Calculated properties

- hydroxylated m-HfO₂(-111) surface (OH coverage: 2.3 nm⁻² terminal, 2.3 nm⁻² bridging), band of the symmetric C-H stretch of CH3 bonded to Si (3 modes per cell) at the reacting site after the step O-H* + SiMe3Cl → O-SiMe3* + HCl, A_cell = 1.3 nm²: r2SCAN+rVV10 (remark: such values missed their lab check in r2SCAN+rVV10; the product may have lower forms) lowest harmonic frequency in the band 2971 cm-1, maximum harmonic wavenumber among the band's modes 3009 cm-1
- hydroxylated α-Al₂O₃(0001) surface with 15.3 bridging OH groups per nm², band of the bend of OH bonded to two Al (mixed with the symmetric N-C stretch of CH3 bonded to N; rock of CH3 bonded to N; the higher in wavenumber of 2 such; 2 modes per cell) at the reacting site after the step O-H* + SiMe2(NMe2)2 → O-SiMe2(NMe2)* + HNMe2, A_cell = 1.4 nm²: r2SCAN+rVV10 (remark: such values missed their lab check in r2SCAN+rVV10; the product may have lower forms) lowest harmonic frequency in the band 980 cm-1, maximum harmonic wavenumber among the band's modes 1010 cm-1, vibrational wavenumber (harmonic, probing field normal to the surface) 988 cm-1, harmonic frequency ω as probed by a surface-parallel IR field 1006 cm-1
- amorphous SiO2 with 4.1 OH per nm², band of the symmetric C-H stretch of CH3 bonded to N (2 modes per cell) at the reacting site after the step O-H* + SiMe3(NMe2) → O-SiMe2(NMe2)* + CH4, 1.5 nm² cell: r2SCAN+rVV10 (remark: such values missed their lab check in r2SCAN+rVV10; one small patch, and a learned potential made the glass; noisy force constants; the product may have lower forms) lowest harmonic frequency in the band 2967 cm-1, maximum harmonic wavenumber among the band's modes 2989 cm-1
- clean Si(111)-2×2 with adatoms, band of the rock of GeH3 bonded to Si (2 modes per cell) at the reacting site after the step GeH4(g) → GeH3* + H* (at an adatom and the nearest rest atom (bare Si and bare Si)), A_cell = 1.5 nm²: r2SCAN+rVV10 (remark: the product may have lower forms) lowest harmonic frequency in the band 443 cm-1, maximum harmonic wavenumber among the band's modes 452 cm-1
- NH₂/NH-terminated β-Si₃N₄(0001) (6.0 NH₂ nm⁻², 6.0 NH nm⁻²), band of the rock of NH2 bonded to Si (7 modes per cell) at the reacting site before the step N-H* + MoF6 → N-MoF5* + HF, A_cell = 1.5 nm²: r2SCAN+rVV10 (remark: such values missed their lab check in r2SCAN+rVV10) lowest harmonic frequency in the band 847 cm-1, maximum harmonic wavenumber among the band's modes 910 cm-1, vibrational wavenumber (harmonic, probing field normal to the surface) 859 cm-1, harmonic frequency ω as probed by a surface-parallel IR field 871 cm-1
- Ge(110) covered with hydrogen except at the reacting site, band of the bend of GeH bonded to three Ge (mixed with the wag of AsH2 bonded to Ge; 5 modes per cell) at the reacting site after the step AsH3(g) → AsH2* + H* (at two bonded surface atoms (bare Ge and bare Ge)), A_cell = 1.4 nm²: r2SCAN+rVV10 (remark: the product may have lower forms) lowest harmonic frequency in the band 562 cm-1, maximum harmonic wavenumber among the band's modes 576 cm-1